A Mo substitutional on Ge in GeSi3 in P-4m2 (ordered alloy) was studied in r2SCAN with HSE06 band edges (remark: a charge may not be stable; a further charge may be stable; this method missed its lab check), where its most positive stable charge equals 0.00 e and its lowest stable charge state equals -1 e. Within DFT (r2SCAN), rock salt Al0.67Sc0.33N with Y on 16.7% of the cation sites (stress-free, one quasi-random Al24Sc16Y8N48 cell) (remark: the same calculation in HSE06 missed its lab check) is found to have a calculated bandgap energy (counting any defect levels) of 1.18 eV. the gas-phase reaction Al(C2H5)2(CH3) → Al(C2H5)2 + CH3 was studied in a collision-limit estimate on r2SCAN-D4//PBE0-D3(BJ) with Lindemann falloff (remark: not checked against measurements), where its upper-limit log10 k (k in s⁻¹) at 300 °C with 100 Pa of N2 as bath gas equals -11.4. A Ti vacancy in anatase titania in I41/amd (charge 0, spin 1, about C1 symmetry, nucleus: O with 3 Ti at 1.94 to 1.97 Å, 2.86 Å from the atom with the most spin) was studied in PBEsol on HSE06 geometries (remark: the state is in doubt), where its ¹⁷O hyperfine coupling (Axx + Ayy + Azz)/3 equals -1.56 MHz, its uniaxial hyperfine constant b of the oxygen-17 nucleus (A∥ = a + 2b) equals -1.39 MHz, its ¹⁷O quadrupolar coupling constant CQ equals -0.76 MHz and its spin-up minus spin-down electron count in the atom's Voronoi cell equals 0.015 electrons. The reaction Ni* + Cl* + Hacac(g) → Ni(acac)* + HCl(g) at a top Ni atom (originally bonded to 5 Cl) on (10-14) facet of NiCl2 (A = 1.44 nm² per surface cell) was studied in ωB97M-V//r2SCAN+rVV10 (remark: not checked against measurements), where its reaction energy of the ligand's uptake equals 0.07 eV. Within r2SCAN with half a core hole, a hydroxyl's O at interstitial H (charge +1) in amorphous InGaZnO4 of low density (4.75 g/cm³) (remark: such values missed their lab check; a learned potential made the glass; some sites include a lasting rearrangement of the glass) is found to have an O K-edge XAS onset energy averaged over 16 sites (at a cross section of 0.25 Mb, broadened by 1 eV, aligned to the experimental ZnO peak) of 533.45 eV, an onset energy E_onset of the O K absorption edge at 0.25 Mb (smallest of 16 site values, 1 eV broadening, calibrated against the measured ZnO peak) of 532.46 eV, a maximum O K-edge absorption onset over 16 sites (cross-section threshold 0.25 Mb, 1 eV broadening, calibrated to the measured ZnO peak) of 534.31 eV, a 1σ(E_onset) for O K-edge absorption over 16 sites of 0.49 eV, an average K-edge X-ray absorption threshold of the 3 oxygen sites bound to 2 In, taken where the cross section reaches 0.25 Mb with 1 eV broadening and calibration against the measured peak of ZnO of 532.89 eV and an O K-edge absorption onset averaged over the 3 sites bonded to 2 In and 1 Zn (0.25 Mb threshold, 1 eV broadening, calibrated to the measured ZnO peak) of 533.25 eV. gaseous GaFBr (name: bromofluorogallium) was studied in B2GP-PLYP-D3(BJ)//ωB97X-D3(BJ) (remark: not checked against measurements), where its vertical ionization potential equals 9.48 eV, its adiabatic ionisation energy equals 8.39 eV, its EA_vert equals 2.40 eV, its adiabatic EA equals 2.99 eV and its anion VDE equals 3.49 eV. Within B2GP-PLYP-D3(BJ)//ωB97X-D3(BJ), the gas-phase electron-impact dissociative ionization e + SiHFCl → SiHCl⁺ + F + 2e (remark: not checked against measurements) is found to have a 0 K thermochemical limit for the reaction of 14.16 eV. the aqueous conversion of [CoF2(OH)(H2O)3] (octahedral, singlet) to [CoF2(OH)(H2O)3] (octahedral, quintet) was studied in ωB97M-V/SMD//B3LYP-D4 with 12 explicit outer waters and a learned potential's vibrations (remark: not checked against measurements; unsure by about 10 kJ/mol), where its standard Gibbs energy change (ΔG°, 25 °C) equals 23.0 kJ mol⁻¹. Within DFT (r2SCAN), an O atom (bonded to 3 In; 3.23 Å from the defect) at an O vacancy (charge 0; the missing O was bonded to 1 In and 2 Ga; nearest metals In at 1.5 Å, Ga at 1.7 Å, Ga at 2.8 Å, Zn at 3.2 Å and Zn at 3.3 Å) in amorphous oxide with a metal composition of In:Ga:Zn = 2:1:1 (remark: such values missed their lab check; a learned potential made the glass; the sign means little, as η is near 1) is found to have a ¹⁷O quadrupole coupling C_Q (eQV_zz/h) of 4.04 MHz and a ηQ of 0.90. Within r2SCAN+rVV10 on rescaled rev-vdW-DF2 geometries, interstitial O in the subsurface of Al/Co-terminated CoAl(110) (1.5 oxygen atoms per nm², in the most stable of the sites lying 2.15 to 4.3 Å under the surface) (remark: the same calculation in rev-vdW-DF2 missed its lab check on pure metals; the slab may have a lower magnetic state) is found to have an E_abs(O) relative to gas-phase H2O minus H2 (negative = energetically favorable) of 2.22 eV and an energy referenced to oxygen adsorbed on the surface of 3.12 eV. dissociative electron ionisation of an isolated MoCl3I molecule giving neutral MoCl3, I⁺ and 2 outgoing electrons was studied in CCSD(T)//ωB97X-D3(BJ) (remark: not checked against measurements; some of this molecule's thresholds have a large triples correction; includes a large, rough spin-orbit shift), where its 0 K thermochemical limit for the reaction equals 12.33 eV. gaseous Rh(OAc) (name: (acetato)rhodium) was studied in ωB97M-V//ωB97X-D3(BJ), where its ground-state 2S + 1 value equals 3. Within DFT (r2SCAN), slip by 1/2[1-11] on (110) in RuGa in Pm-3m (remark: not checked against measurements; a lower, probably false magnetic state was set aside; this method probably overstates the magnetism) is found to have a γ_usf, relaxed parallel as well as perpendicular to the slip plane of 672 mJ/m² and a u_max/u_slip on the γ-line, relaxed both normal to the plane and sideways of 0.4. Within DD-PBE0 on HSE06 geometries, an Al substitutional on La in A-type lanthanum(III) oxide (charge +1, spin 1/2, about Cs symmetry, nucleus: O with 1 Al at 1.80 Å and 3 La at 2.53 to 2.72 Å, 3.01 Å from the atom with the most spin, mean of 2 alike) is found to have a ¹⁷O hyperfine coupling (Axx + Ayy + Azz)/3 of -4.04 MHz, a uniaxial hyperfine constant b of the oxygen-17 nucleus (A∥ = a + 2b) of -6.23 MHz, a ¹⁷O quadrupolar coupling constant CQ of -1.41 MHz and a spin-up minus spin-down electron count in the atom's Voronoi cell of 0.034 electrons. Within DFT (r2SCAN), an H atom (of a hydroxyl; nearest O at 0.974 and 2.01 Å; its O has Zn at 2.07 Å (which has 4 O), In at 2.12 Å (5 O)) at interstitial H (charge +1; as a hydroxyl; nearest metals Zn at 2.4 Å, Zn at 2.5 Å, In at 2.6 Å, Ga at 2.6 Å and In at 2.7 Å) in amorphous In-Ga-Zn oxide (In:Ga:Zn = 1:3:2) (remark: such values missed their lab check, which had only other elements; a learned potential made the glass) is found to have a ²H QCC (C_Q) of 0.266 MHz and a ηQ of 0.03.